Compound	Case	Functional	Remark	XPS chemical shift ΔE_b of the Ga 2p level relative to its mean in the defect-free film [eV]
amorphous Ga-Zn oxide (Ga:Zn = 5:1)	Ga atom (with a share of the trapped electrons; neighbours O at 1.90, 1.95 and 1.96 Å; nearest metal Ga at 2.57 Å; 1.74 Å from the defect) at an O vacancy holding one H (charge -1; as H on metal; the missing O was bonded to 3 Ga; nearest metals Ga at 1.6 Å, Ga at 1.7 Å, Ga at 2.2 Å, Ga at 3.2 Å and Ga at 3.3 Å)	LAK ΔSCF on r2SCAN geometries	not checked against measurements; a learned potential made the glass; metals trap two of the electrons; without the cell's charged background, about 0.2 eV higher per unit of positive charge	-0.42